Simulation summary

Q: What does rev-vdW-DF2 give for the band of the antisymmetric deformation of GeH3 bonded to Si (one mode per cell) at the reacting site after the step Ge2H6(g) → GeH3* + GeH3* (at neighbouring atoms of two dimers in one row (bare Si and bare Ge)) on (001) face of silicon (2×1 structure, rest of the surface covered with H) (2.4 nm² surface cell) (remark: not checked against measurements; the product may have lower forms)?
A: The absolute IR intensity A per cell (E-field perpendicular to the surface) is 1.4 km/mol.